Calculated properties

PET-MAD-S 1.6 (machine-learned potential) gives ordered Si$_{0.5}$Ge$_{0.25}$Sn$_{0.25}$ (R-3m, #166) a minimum optical phonon frequency ω$_{min}$ at the Γ point (imaginary modes negative) of 51.13 cm^-1.
GGA-PBEsol predicts that NbPtGa (F-43m, #216) has a volume of 18.0 Å3/atom.